DFT results

crystal; space group; system; method; remark; surface energy [J/m²]
Ti3MoPt; Cmcm; (001) surface, 6.6 Å film; EAM (force field); -; 1.65
trigonal PtAg(10-11) surface; P-3m1; 9.3 Å film; PET-OMAD-S (machine-learned potential); -; 1.61
rhombohedral SrAu3(10-10) surface; R-3m; 12.1 Å film; r²SCAN+SOC; doubtful: it includes the strain energy of another functional's geometry; 0.84
La3Co; Pnma; (001) surface, 9.7 Å film; hybrid DFT (HSE06); doubtful: it includes the strain energy of another functional's geometry; 0.92
FeSb2O6; P42/mnm; (100) surface, 7.0 Å film; DFT (LDA); doubtful: it includes the strain energy of another functional's geometry; 1.31
tetragonal Y4TaN5(110) surface; I4; 21.1 Å film; DFT (r2SCAN); -; 1.88
NaLuSe2; R-3m; (11-20) surface, 10.0 Å film; DFT (LDA); doubtful: it includes the strain energy of another functional's geometry; 0.88
hexagonal TiCoAl(10-10) surface; P6_3/mmc; 7.2 Å film; hybrid DFT (HSE06); doubtful: it includes the strain energy of another functional's geometry; 2.44
orthorhombic SrNi2Si(100) surface; Pmmn; 6.0 Å film; HSE12s; doubtful: it includes the strain energy of another functional's geometry; 1.30
rhombohedral ordered Ba0.5Ca0.5F(10-10) surface; R-3m; 7.5 Å film; DFT (PBEsol); -; 0.50
monoclinic W2Co3Pt4(110) surface; C2/m; 10.3 Å film; DFT (r2SCAN); doubtful: it includes the strain energy of another functional's geometry; 2.83
tetragonal Nb2MnPd(110) surface; P4/mmm; 6.1 Å film; HSE03; doubtful: it includes the strain energy of another functional's geometry; 2.25